Calculated properties

SrSc2O4 (space group Fd-3m), on the lattice of CaSc2O4 | LDA | calculated E_gap 3.47 eV
Zn2Si2SbAs3 (space group C2) | MGGAC | calculated E_gap 1.56 eV
Sr2Ge4Te5S (space group C2/m) | DD-RSH-CAM | calculated E_gap 1.09 eV
ordered In0.5Ga0.5YN2 (space group R3m, No. 160), +3.6% [11-20] uniaxial strain, lateral dimensions fixed | DD-r2SCANH | calculated E_gap 1.74 eV